- KRhSe2 (space group P-3m1, #164), cell parameters taken from KRhS2: OFR2 computed band gap 1.04 eV
- GaAl3N3P (space group Cm, #8), (010)-plane biaxial strain: +1.5%: DFT (LDA) volume 12.8 Å³ per atom
- AgCdSeF (space group P4/nmm, #129): SevenNet-0 (machine-learned potential) formation energy -0.88 eV per atom
- PdB (space group Cmcm): HISS lowest optical phonon at the zone centre (negative if imaginary) 169.2 cm⁻¹
- HgMg3O4 (space group P-4m2): r2SCAN-L computed smallest direct gap 0.985 eV
- NbZn2Ag (space group P4/mmm, #123): DFT-PBEsol phonon-limited resistivity at 300 K 12.4 μΩ cm
- GaAl4P5 (space group I-4m2, #119): GFN1-xTB (tight binding) bulk modulus 67 GPa
- Ag2In (space group C2/c, #15): DFT-PBEsol volume 18.3 Å³ per atom
- SnGe3S8 (space group C2/m, #12): BEEF-vdW (remark: doubtful) electron effective mass 0.52 electron masses
- AgIn2AsTe2 (space group I-4m2, #119): mBEEF formation energy -0.36 eV per atom
- Hf3TaIn8 (space group I4/mmm, #139): HSE03 computed band gap 0.00 eV
- LiCdPO4 (space group I-4): MACE-MPA-0+D3(BJ) (machine-learned potential) formation energy -2.23 eV per atom
- CsCl2 (space group I4/mmm, #139), [100] axis strained uniaxially by -1%: DFT-r2SCAN computed band gap 2.67 eV
- CaAgI2Br (space group C2, #5): DFT-PBEsol hole mass (harmonic mean over directions) 1.190 m_e, shear modulus (Hill average) 8.54 GPa, Young's modulus (Hill average) 23.11 GPa, Poisson's ratio (Hill average) 0.353, longitudinal speed of sound in a polycrystal 2.751 km/s
- Mg5ZnS2Te4 (space group P3m1, #156), (0001)-plane biaxial strain: +2.4%: DFT-r2SCAN (remark: without LO-TO splitting) highest zone-center phonon 369 cm⁻¹
- Sr3OS2 (space group P-3m1, #164): MS2 hole mass (harmonic mean over directions) 0.632 m_e